DFT results

Crystal & Symmetry & Theory & Remark & Formation energy referenced to the C2/m phases of BaTa2S6 and BaTa2Se6 [meV/atom] \\
\hline
BaTa2Se5S & Cm, monoclinic & HSE06 & doubtful: the cell and its end members may not have kept one structure & 8.998 \\
BaTa2Se2S4 & Cm, monoclinic & HSE06 & doubtful: the cell and its end members may not have kept one structure & -6.093 \\